Q: What does revTPSS give for NiAuAg6In4 (Cm) (remark: doubtful: it includes the strain energy of another functional's geometry)?
A: The energy of mixing from NiAg3In2 and AuAg3In2 in the Pm structure is 0.945 meV/atom.